| compound | theory | energy difference for the hop (final minus initial) [eV] | E_m [eV] |
|---|---|---|---|
| B jump between two O neighbors of Si³⁺ in oxygen-deficient amorphous SiO2 (one O vacancy, hop around site 60, Si-O-Si bond angles of 127° and 119°) | r2SCAN (VASP, on a learned potential's structure) | -0.471 | 1.33 |
| Si hopping along O-Si⁴⁺-O in amorphous SiO2, model E (around 31: Si-O-Si 120° and 120°) | PET-MAD (a learned potential) | -0.0713 | 1.32 |
| C hopping along Si⁰-Si¹⁺-O at a Si(111)/SiO2 interface, model A (entry 76: Si-Si 2.44 Å, Si-O-Si 151°) at -6.0% strain | PET-MAD (a learned potential) | 2.68 | 2.86 |
| O-Si(IV)-O hopping route for phosphorus at the Si(111)/SiO2 boundary strained to -3.1% (structure A, around site #20, 140° and 120° Si-O-Si angles) | r2SCAN (CP2K, on a learned potential's structure) | -0.095 | 2.07 |
| Al hopping along Si⁰-Si²⁺-O at a rough Si(001)/SiO2 interface (entry 8: Si-Si 2.30 Å, Si-O-Si 132°) with charge +1 | r2SCAN (CP2K, on a learned potential's structure) | -1.22 | 0.758 |
| Ge hopping along Si⁴⁺-O-Si⁴⁺ in amorphous SiO2, model G (across 10: Si-O-Si 124°) | PET-MAD (a learned potential) | -0.228 | 0.785 |
| As migration along the O–Ge–O path (Ge substituting for Si⁴⁺) at the Si(001)/SiO2 interface (model A, around site 20, Si–O–Si angles of 144° and 132°) | PET-MAD (a learned potential) | -0.923 | 0.776 |
| S hopping along Ge(for Si⁰)-Si²⁺-CH2(for O) at a Si(111)/SiO2 interface, model C (entry 45: Si-Si 2.42 Å, Si-O-Si 139°) | PET-MAD (a learned potential) | 0.564 | 2.93 |
| sulfur diffusion along Si¹⁺-O-Si⁴⁺ in model C of the Si(110)/SiO2 interface (across path 10, Si-O-Si bond angle 135°) | HSE06 (CP2K, on a learned potential's structure, mesh: 2) | 0.255 | 0.813 |
| Ga hop at Si(110)/SiO2 (interface model A, ε = -1.2%, q = +1, path Ge→O→Si⁴⁺, Ge in place of Si³⁺, across site 1, θ(Si-O-Si) = 125°) | PET-MAD (a learned potential) | 1.44 | 1.56 |
| O–Si(IV)–O jump of oxygen in a-SiO2 (model A, site 133, ∠Si–O–Si = 171°, 137°) | PET-MAD (a learned potential) | 0.177 | 2.02 |
| C hopping along NH(for O)-Si⁴⁺-O at a Si(001)/SiO2 interface, model A (around 3: Si-O-Si 124° and 162°) | PET-MAD (a learned potential) | -0.328 | 2.91 |
| H hopping along Si⁰-Si³⁺-CH2(for O) at a Si(110)/SiO2 interface, model H (entry 24: Si-Si 2.31 Å, Si-O-Si 133°) at +3.0% strain | PET-MAD (a learned potential) | 0.0582 | 1.34 |
| Sb migrating along the Si⁰–Si³⁺–O path at the Si(110)/SiO2 interface (model A, entry 43, Si–Si distance 2.37 Å, Si–O–Si angle 145°) under +5.0% strain | PET-MAD (a learned potential) | 1.52 | 2.19 |
| Li hopping along Si⁰-Si²⁺-O at a Si(001)/SiO2 interface, model A (entry 12: Si-Si 2.33 Å, Si-O-Si 138°) at +4.0% strain | PET-MAD (a learned potential) | 0.523 | 0.727 |
| O hopping along Si⁰-Si²⁺-CH2(for O) at a Si(111)/SiO2 interface, model C (entry 45: Si-Si 2.42 Å, Si-O-Si 139°) | PET-MAD (a learned potential) | 1.99 | 4.61 |